Q: What does r2SCAN+U give for Cu1 Ni2 O24 P6 Ti3 (P1, No. 1)?
A: The n(P 3p) per atom summed over filled states is 1.0, the VBM-referenced center of mass of the occupied P 3p partial DOS is -5.94 eV, the n(O 2p) per atom summed over filled states is 5.0 and the VBM-referenced center of mass of the occupied O 2p partial DOS is -3.72 eV.

Task: estimate the r2SCAN+rVV10 result for C28H18Br4CuF2N2O2 (C2, No. 5).
Answer: n(F 2p) per atom summed over filled states 5.3 and VBM-referenced center of mass of the occupied F 2p partial DOS -6.25 eV